crystal	space group	case	method	remark	total magnetic moment per atom [μ_B/atom]
FeCo4Pt8	C2/m	at 8 GPa	hybrid DFT (HSE06)	-	1.14
WIr2Co	I4/mmm	-	DFT (r2SCAN)	-	0.46
Fe13Ge3	Pm-3m	+1.5% uniaxial strain along [110]	DFT (LDA)	-	1.63
NiCO3	R-3c	-	LDA+U	not the ground state	0.40
CrGaBr2F	P4/mmm	spins ferromagnetic	PBEsol+SOC	-	0.80
Ca5MgIr2O12	P1	-	DFT (r2SCAN)	-	0.30
Co2Ru4Ni6Cu3	C2/m	-1.5% uniaxial strain along [010]	hybrid DFT (HSE06)	doubtful: the cells may be in different spin or electronic states, so their differences needn't come from the stated change	0.77
PuPd3C	Pm-3m	-	PBEsol+SOC	-	0.94
Ta3Nb2CrC6	P3m1	-4.5% uniaxial strain along [1-100]	DFT-PBEsol	-	0.12
VPt4Se8Te2	P3m1	-	optB88-vdW	-	0.10
MnZrO3	R3c	+1.5% biaxial strain in the (0001) plane, other dimensions held	DFT (LDA)	-	0.00
MgCuHfO4	Imma	-	hybrid DFT (HSE06)	-	0.14
GdLa2O4Cl	P4/mmm	-	PBEsol+SOC	-	0.87
ErSeBr	Pmmn	on the lattice of ErSeI	rVV10	-	0.99
Ta3FePt	Cmme	-	DFT-PBEsol	-	0.36
LaMn2Si2C	P4/mmm	spins alternating (100) planes	TM	-	0.00